DFT results

Crystal  Space group  Case  Theory  Remark  Result
Fe2Ni7  P-31m  neutral Fe vacancy, 27-atom cell  HSE06  -  density of states N(E) averaged over approximately EF ± 0.4 eV 0.282 states/eV per atom; spin polarization around the Fermi energy -42.90 %; maximum local spin moment 3.422 μB
Fe₂IrCo₂NiGa₂  P4̄m2  neutral Ir vacancy, 32-atom cell, from the pure elements  r2SCAN  doubtful: it includes the strain energy of another functional's geometry  formation energy E_f 1.68 eV